When a (11-20) film of Gd2O3 (t ≈ 7 Å, outermost Gd atoms replaced with Ga) is calculated with HSE06, the net spin moment is 1.4 μB per atom.
We ran r2SCAN on ordered Cs0.75Rb0.25GdSe2 [R-3m, #166] and found that its polycrystalline longitudinal sound velocity is 3.491 km s⁻¹, its polycrystalline transverse sound velocity is 2.015 km s⁻¹ and its Debye temperature from elastic constants is 207.8 K.
When the (110) facet of Ti3Mo2Al [P4/mmm, #123] (9.1 Å thick film) is calculated with LDA, the computed electronic band gap is 0.0 eV.
When MnPt2Se6 [C2/m, #12] is calculated with rVV10, the ΔHf is -0.3 eV atom⁻¹.
When IrNi3B2 [C2/m, #12] is calculated with r2SCAN, the density of electronic states g(E) within roughly 0.4 eV on either side of the Fermi level is 0.546 states/eV per atom.
We ran BEEF-vdW on La2Rh4ZnGa3 [P-4m2] and found that its density of electronic states g(E) within roughly 0.4 eV on either side of the Fermi level is 0.509 states/eV per atom.
We ran HSE06 on a neutral Pt vacancy (site 1 of 2) in CaPt2 [P63/mmc] (36-atom cell, Pt-rich) (remark: doubtful: it includes the strain energy of another functional's geometry) and found that its defect formation energy is 1.5 eV.
When neutral H in an interstitial position in CaPb4S5 [I4/m, #87] (40-atom simulation cell) is calculated with PBEsol, the computed largest energy gap near the Fermi level is 0.863 eV and the computed energy of the lowest unoccupied state relative to the highest occupied state is 0.000 eV.
We ran BLYP on a Se-on-Cl substitution in a sheet of ordered In0.5Al0.5Cl3 (substitution level 1/24) (remark: doubtful) and found that its electron affinity χ is 6.2 eV.
We ran HSE12s on the (001) facet of SrPd4Si2 [P42/mnm, #136] (3.8 Å thick film) and found that its computed electronic band gap is 0.0 eV.
We ran mBEEF on GdCr2Si2 [I4/mmm, #139] and found that its density of electronic states g(E) within roughly 0.2 eV on either side of the Fermi level is 0.675 states/eV per atom, its spin polarisation near the Fermi level is -21.10 % and its largest atomic spin magnetic moment is 6.875 μB.
We ran GW (G₀W₀@r2SCAN) on the (001) facet of scheelite LiYF4 (5.3 Å thick film) (remark: doubtful) and found that its computed Eg (direct) is 11.46 eV. Measurements on bulk LiYF4 (scheelite, I41/a) find a band gap of 10.0 eV.
When a (110) film of Sn3AsTe2 (about 12 Å thick (on the ordered crystal's own axes), with Pb for the outermost Sn) is calculated with HSE12s, the computed electronic band gap is 0.0 eV.
When the (010) facet of Ti4CN3 [P2/c, #13] (12.0 Å thick film) is calculated with r2SCAN, the average nearest-neighbor distance ⟨dNN⟩ is 2.053 angstrom, the film thickness t from the outermost nuclear positions is 10.41 angstrom and the minimum distance between any two atoms is 1.977 angstrom.
We ran OFR2 on the (001) facet of Sn2HgBi2 [P-1, #2] (11.5 Å thick film) (remark: doubtful: it includes the strain energy of another functional's geometry) and found that its γ_surf is 0.5 J/m^2.
When the (110) facet of MgY2Sc [P4/mmm, #123] (7.4 Å thick film) is calculated with optPBE-vdW, the γ_surf is 1.0 J/m^2.